First-principles data

Formula; Space group; Functional; Remark; E_f [eV per atom]
CrIr7; Fm-3m; HSE06; -; -0.1
ZrPdGe; P63mc; PET-OMAD-S (machine-learned potential); -; -0.9
ruthenium niobium carbide (Ru4Nb3C6); R-3m, no. 166; PBEsol; -; -0.1
MgY3Ga2 intermetallic; P4/mmm, no. 123; r2SCAN+rVV10; doubtful: it includes the strain energy of another functional's geometry; -0.5
Ni3Mg intermetallic; I4/mmm, no. 139; MACE-MPA-0 (machine-learned potential); -; 0.0
MgSiS3; C2/c, no. 15; SCAN; doubtful: it includes the strain energy of another functional's geometry; -1.1
chromium germanide (Cr7Ge); I4/mmm, no. 139; PET-OMat-S (machine-learned potential); -; 0.0
ordered Ru3Al2.5Ga1.5; Pm, no. 6; r2SCAN; -; -0.5
VMnFeZn intermetallic; F-43m, no. 216; MACE-MPA-0 (machine-learned potential); -; -0.1
BaAg2SiS3Se; P21; vdW-DF-C09; doubtful: it includes the strain energy of another functional's geometry; -1.0
MoAsF6; R-3; r2SCAN; -; -2.3
Pt5NiPdSi2; I-4m2; PET-OMat-S (machine-learned potential); -; -0.4